Computed values

DD-PBE0 on HSE06 geometries gives Cu_Si in zincblende Si0.5Ge0.5 (an ordered alloy, charge 0, spin 1/2, about Cs symmetry, nucleus: Cu with 4 Ge at 2.33 to 2.39 Å, part of the defect, 2.39 Å from the atom with the most spin) (remark: transition-metal guests' couplings missed their lab check; not the lowest state that a search found; not HSE06's ground state; probably depends on the cell's size; a mean over unlike nuclei or directions; sensitive to the k-mesh; rough, as it's sensitive to the k-mesh; the orbital term is left out, and may be large) a ⁶³Cu anisotropic HFCC T with A∥ = A_iso + 2T of 45.2 MHz.
r²SCAN gives B-substituted wurtzite AlN (8.33% cation-site substitution) ((0001) layer biaxially strained by 0%, one quasi-random Al44B4N48 structure, one polar domain) (remark: the same calculation in r2SCAN+rVV10 missed its lab check) a d33,f along the film normal of 3.38 pm/V.
rev-vdW-DF2 predicts that CH3CH(CH3)O on the (0001) surface of ruthenium (remark: this method missed its lab check) has an E_form (ref. CH4(g), H2O(g), H2(g)) of 1.05 eV.
r2SCAN+rVV10//rev-vdW-DF2 gives Al(Me-amd)I2 surface species on Al/Sc-terminated Al3Sc(111) (Me-amd: N,N'-dimethylacetamidinate) (remark: the same calculation in rev-vdW-DF2 missed its lab check on binding energies; an adsorbate has partly split; some starts fell apart, so it may be short-lived) a free energy of adsorption with harmonic vibrational contributions at 200 °C and 10 Pa of -0.52 eV, a free energy of adsorption with harmonic vibrational contributions at 300 °C and 10 Pa of -0.21 eV and a free energy of adsorption with harmonic vibrational contributions at 400 °C and 10 Pa of 0.10 eV.
r2SCAN+rVV10 gives tetragonal (P42/nmc) HfO2 with Nb on 12.5% of the cation sites and N on 6.25% of the anion sites (stress-free, one quasi-random Hf28Nb4O60N4 cell) (remark: the tetragonal cell is distorted, and is tetragonal only on average) an ECN of N of 2.6 and a d_mean(N), bond length of 2.016 Å.
GGA-PBEsol gives the band of the symmetric C-H stretch of CH3 bonded to N (3 modes per cell) at the reacting site after the step Si-H* + Hf(NEtMe)4 → Si-Hf(NEtMe)3* + HNEtMe on H-terminated Si(100)-(2×1) (one H per dimer atom) (cell covering 1.2 square nanometres) (remark: not checked against measurements; the product may have lower forms; rough, from few k-points) an in-plane IR intensity per cell (x + y) of 210 km/mol.
GGA-PBEsol gives Ta_Al in beta-nickel monoaluminide (remark: not checked against measurements) a principal value of the isotropic elastic dipole tensor, P (positive = expansive) of 7.0 eV.
RPBE//rev-vdW-DF2 predicts that the reaction SiH2OC(CH3)(CHC(CH3)(O))* → acac* + SiH2* on Rh(211) (acac: acetylacetonate) (remark: not checked against measurements) has a ΔrE for separately adsorbed species of -0.19 eV.
GGA-PBEsol predicts that the B20 CoSi(001) / 7.8 O atoms per nm² / B20 CoSi(001) junction (listed from the bottom up, close-packed rows parallel) (remark: the same calculation in r2SCAN missed its lab check; an idealized interface; the parted faces rebuild; a lower structure may exist) has a separation energy per unit area at the weakest plane of 2.52 J m-2.
r2SCAN+rVV10 gives Na_i in zincblende indium antimonide (space group F-43m) a sodium Bader net charge at a total defect charge of +1 of 0.81 e.
GGA-PBEsol gives Lu-substituted polar orthorhombic ZrO2 with Lu on 6.25% of cation sites and 1.56% of the O sites vacant to compensate it ((001)-oriented film, ε = +2% (biaxial), one Zr30Lu2O63 special quasirandom structure, monodomain, x1 along the long cell axis, x3 along P referenced to fluorite) (remark: not checked against measurements) a piezoelectric tensor component e33 of -1.93 C m⁻², a piezoelectric tensor component e31 of -2.49 C m⁻², a piezoelectric tensor component e32 of -1.89 C m⁻², a piezoelectric tensor component e15 of -0.49 C m⁻² and a piezoelectric tensor component e24 of 0.58 C m⁻².
ωB97X-D3(BJ) gives gaseous TaClBr2 (name: dibromochlorotantalum) (remark: a ground state's spin is unsure) a Hirshfeld atomic charge of Ta of 0.42 e, a Hirshfeld atomic charge of Cl of -0.12 e, a Hirshfeld charge on each Br atom of -0.15 e, a Hirshfeld spin population ρ_spin(Ta) of 1.81, a Hirshfeld spin population ρ_spin(Cl) of 0.02 and a Hirshfeld spin population per Br atom of 0.09.
transition-state theory with Eckart tunneling on ωB97M-V//ωB97X-D3(BJ) predicts that the protonolysis reaction HfCl4(g) + N2H4(g) → Hf(NH2NH)Cl3(g) + HCl(g) (remark: this method missed its lab check on rates) has a log10(k∞/k_coll) at 100 °C of -6.5, a log10(k∞/k_coll) at 200 °C of -6.1, a log10(k∞/k_coll) at 300 °C of -5.8 and a log10(k∞/k_coll) at 400 °C of -5.6.
ωB97M-V//ωB97X-D3(BJ) gives the gas-phase dissociation Ga(MeCp)Me2⁺ → GaMe2⁺ + MeCp (remark: not checked against measurements) a fragmentation energy at 0 K of 1.35 eV.
rev-vdW-DF2 gives the reaction MoCp(NH)* → Mo(NH)* + (Cp)* on Mo/N-terminated β-Mo2N(001) (remark: this method missed its lab check; the saddle has no imaginary mode on a rigid slab; close to its periodic image, so may depend on the cell's size; a much lower path may exist; DFT didn't follow the whole path) a forward activation barrier from the adsorbed reactant of 1.78 eV.
HSE06 on r2SCAN geometries predicts that a Ga atom (bonded to 4 O; 3.53 Å from the defect) at an O vacancy (charge +2; the missing O was bonded to 3 In and 1 Zn; nearest metals In at 2.2 Å, In at 2.4 Å, In at 2.8 Å, In at 3.3 Å and Zn at 3.5 Å) in amorphous InGaZnO4 of low density (5.53 g/cm³) (remark: such values missed their lab check; a learned potential made the glass; includes a lasting rearrangement of the glass) has a C_Q (e²qQ/h) of ⁷¹Ga of -14.6 MHz.